First-principles data

Calculations on RhBa2 (space group P63mc) with PET-OMat-S (machine-learned potential) yield a formation energy of -0.1 eV per atom. Calculations on Zn2AuYGe (space group I4mm) with OFR2 (remark: doubtful: it includes the strain energy of another functional's geometry) yield a formation energy of -0.6 eV per atom.